First-principles data

r2SCAN meta-GGA run on Ba4BiO6 (R-3c), +2.4% biaxial strain in the (10-10) plane, other dimensions held finished: average nearest-neighbor distance = 2.479 Å, minimum first-shell coordination distance d_min of O = 2.295 Å, distance from oxygen to the furthest atom in its first coordination sphere = 2.304 Å
DFT (PBEsol) run on Ga2Ag7 (#164), +2% [0001] uniaxial strain finished: density of states N(E) averaged over approximately E_F ± 0.2 eV = 0.263 states/eV per atom, axial stress under uniaxial loading (tensile positive) = 1.889 GPa
DFT (PBEsol) run on InKPo (#11) finished: shear modulus (VRH average) = 8.24 GPa, isotropic Young's modulus in the Voigt–Reuss–Hill (VRH) scheme = 21.43 GPa, ν_H = 0.300, longitudinal acoustic velocity (polycrystalline average) = 2.346 km/s, aggregate shear-wave velocity V_S = 1.254 km/s, Debye temperature from elastic wave velocities = 123.7 K
r2SCANh run on SnSrF6 (#148) finished: calculated direct gap E_g,dir = 7.662 eV